Simulation summary

Within DFT-LDA, Ni₃Pt (R3̄m) is found to have a magnetic moment of 0.5 μB/atom. Experimentally, Ni0.75Pt0.25 (alloy) has a saturation moment per atom of 0.44 μB.
BiRu₂Mn (Immm) was studied in HSE12s, where its magnetic moment equals 1.1 μB/atom.
L10 MnPd (P4/mmm) (+3% uniaxial strain along [001]) was studied in r2SCAN meta-GGA, where its magnetic moment equals 0.0 μB/atom.
Within r²SCAN+rVV10, BeHgMnSe3 (Imm2) (remark: not the ground state) is found to have a magnetic moment of 0.8 μB/atom.
Within r²SCAN+rVV10, NiSr₂BaO₄ (C2/c) (pressure: 7.5 GPa) is found to have a magnetic moment of 0.2 μB/atom.
MoCo2NiAl2 (I4mm) was studied in DFT-LDA, where its magnetic moment equals 0.0 μB/atom.
Within DFT-LDA, CaMnBrCl5 (P1) is found to have a magnetic moment of 0.4 μB/atom.
Fe2As (P4/nmm) was studied in DFT (PBEsol), where its magnetic moment equals 1.1 μB/atom.
Within DFT (PBEsol), Al₂CuCo (P4/mmm) (cell parameters taken from TiCuAl₂) is found to have a magnetic moment of 0.1 μB/atom.
Within DFT (PBEsol), Mo2Sn2PtS10 (P-3m1) is found to have a magnetic moment of 0.0 μB/atom.
Within HSE12, NiPt₂Co (P2/m) ((001) in-plane biaxial strain of +2.4%) is found to have a magnetic moment of 0.9 μB/atom.
NiRbH (Cmcm) was studied in r2SCAN meta-GGA, where its magnetic moment equals 0.0 μB/atom.
C15 Co₂Yb ((001) in-plane biaxial strain of +2%) was studied in DFT (PBEsol), where its magnetic moment equals 0.9 μB/atom.
Within DFT-LDA, Sm₂BaO₃ (P3̄m1) is found to have a magnetic moment of 1.9 μB/atom.
Within HSE06 hybrid DFT, InFe₂B₂ (Cmmm) is found to have a magnetic moment of 0.0 μB/atom.
Mn₂MgO₃ (Immm) (cell parameters taken from MgCu₂O₃) was studied in vdW-DF-cx, where its magnetic moment equals 1.5 μB/atom.
Within optB86b-vdW, WV3S6Te2 (P3m1) is found to have a magnetic moment of 0.2 μB/atom.
PtSnV₂S₈ (P3m1) was studied in HLE17, where its magnetic moment equals 0.2 μB/atom.
Within DFT-LDA, L21 InPd₂Mn is found to have a magnetic moment of 1.0 μB/atom.
Within PBEsol+SOC, Fe7Pd (Im-3m) is found to have a magnetic moment of 2.4 μB/atom.
TiSrSb (I4/mmm) (cell parameters taken from SrScSb) was studied in DFT-LDA, where its magnetic moment equals 0.2 μB/atom.
Within DFT (PBEsol), Sr2MnHgO2Se2 (Cm) is found to have a magnetic moment of 0.0 μB/atom.
Within DFT (PBEsol), RuCoF₆ (R3̄) (pressure: 3 GPa) is found to have a magnetic moment of 0.6 μB/atom.
Within HSE06 hybrid DFT, TiCrSi₃C₅ (P3m1) is found to have a magnetic moment of 0.2 μB/atom.